Calculated properties

Q: What does DFT-r2SCAN give for Pd diffusion along the Σ3 (111)[1-10] symmetric tilt grain boundary in fcc Cu (remark: this method missed its lab check)?
A: The activation energy for diffusion along [1-10] (including any defect formation energy) is 2.01 eV, the activation energy for diffusion along [11-2] (including any defect formation energy) is 2.01 eV, the activation energy in the easiest direction minus the bulk value is -0.06 eV and the activation energy in the easiest direction minus the bulk value, plus the segregation energy is -0.05 eV.

Q: What does harmonic transition-state theory on rev-vdW-DF2 give for Al(CH3)2F(a) → Al(CH3)F(a) + CH3(a) at the Al-terminated Ni2Al3(10-11) surface (remark: this method missed its lab check on barriers)?
A: The lg(k_fwd/s⁻¹) at 200 °C is 9.6, the lg(k_fwd/s⁻¹) at 300 °C is 10.0, the lg(k_fwd/s⁻¹) at 400 °C is 10.3, the base-10 logarithm of the per-site reverse rate constant in s⁻¹ at 300 °C and unit coverages is 8.1 and the log₁₀ of the surface reaction probability per collision from the gas phase at 300 °C is 0.0.

Q: What does RPBE//rev-vdW-DF2 give for the cyclic adsorbate cyclo[C(CH)CCCHCH(O)] on an Ir(100) slab (remark: the same calculation in rev-vdW-DF2 missed its lab check)?
A: The formation energy relative to CH4(g), H2O(g) and H2(g) is 9.86 eV.

Task: estimate the HSE06-D3(BJ)//r²SCAN+rVV10 result for the reaction O-Al(acac)2* + H2O + H2O → O-Al(OH)(acac)* + Hacac + H2O (co-reactant's ligand exchange; following O-H* + Al(acac)3 → O-Al(acac)2* + Hacac; the grafted Al is bonded to one O of the surface) on α-cristobalite SiO2(101) with 4.9 single silanols per nm² (1.63 nm² cell) (remark: not checked against measurements).
Answer: ΔE_coads, both molecules before reaction, negative if bound -0.80 eV, E_rxn (non-interacting reactants to non-interacting products) 0.99 eV, E(separated products) − E(separated reactants) at the best site found 0.59 eV, energy of reaction with all products still adsorbed, relative to the isolated reactants -0.05 eV and joint desorption energy of the two gaseous products 1.04 eV

Q: What does a mean-field microkinetic model on rev-vdW-DF2 (worse than guessing on published processes) give for thermal atomic layer deposition of Ru on Ru(0001) using RuH2(PF3)4, CH3CH2I and H2, pulsed in that order (doses: 10 Pa for 2 s then 100 Pa for 10 s then 100 Pa for 10 s, with 5 s purges) (remark: this model missed its lab check; unlimited, CVD-like growth from an endless supply of gas, with solid C favoured)?
A: The net Ru loading per cycle at T = 100 °C is 0.27 atoms/nm², the net Ru loading per cycle at T = 200 °C is 0.40 atoms/nm² and the net Ru loading per cycle at T = 300 °C is 0.57 atoms/nm².

Task: estimate the RPBE + transition-state theory with a kT/h prefactor result for a normal Si–O bond near the interface of SiO2 on Si0.75Ge0.25(001) with its lattice strained to that of Si (0.8 Å into the amorphous SiO2 from interface 1, total charge 0, reaction: Si-O + HF → Si-F + H-O) (remark: one path at one site in one model; not checked against measurements).
Answer: log10 of the ZPE-corrected forward rate constant in s⁻¹ at 125 °C -7.0, log10 of the ZPE-corrected forward rate constant in s⁻¹ at 400 °C 1.3, log10(k_reverse [s⁻¹]) at 125 °C, incl. ZPE 10.2 and log10(k_reverse [s⁻¹]) at 400 °C, incl. ZPE 11.5

Task: estimate the HSE06 on r²SCAN geometries result for a Ga atom (bonded to 4 O; 2.61 Å from the defect) at an O vacancy (charge 0; the missing O was bonded to 1 In and 2 Ga; nearest metals Ga at 1.4 Å, In at 1.7 Å, Ga at 2.6 Å, Ga at 3.5 Å and Ga at 3.5 Å) in amorphous In-Ga oxide (In:Ga = 1:5) (remark: such values missed their lab check; a learned potential made the glass; includes a lasting rearrangement of the glass).
Answer: gallium-71 quadrupolar coupling C_Q -17.7 MHz

Q: What does HSE06 + one-dimensional multiphonon theory give for the O–vacancy complex (ON–VN) in β-Si3N4 (N sites: CN = 3 to Si, d_avg = 1.73 Å, and CN = 3 to Si, d_avg = 1.74 Å, M = 0 μB (q = +2), 1 μB (q = +1), metastable at q = +2) (remark: one charge is never the lowest (negative U); the pair isn't bound at some charges; other routes probably dominate; depends on where the coupling is taken; such values missed their lab check badly, and real capture can be far faster)?
A: The hole capture cross-section σp at 300 K via direct multiphonon emission, defect charge q = +1 before capture is 8e-21 cm², the hole capture cross-section σp at 150 K via direct multiphonon emission, defect charge q = +1 before capture is 5.4e-22 cm², the hole capture cross-section σp at 450 K via direct multiphonon emission, defect charge q = +1 before capture is 2.9e-20 cm², the Cp (300 K, direct multiphonon capture, defect charge q = +1 before capture) is 9.3e-14 cm³/s and the activation energy of the hole capture cross section near 300 K for charge state +1 is 0.09 eV.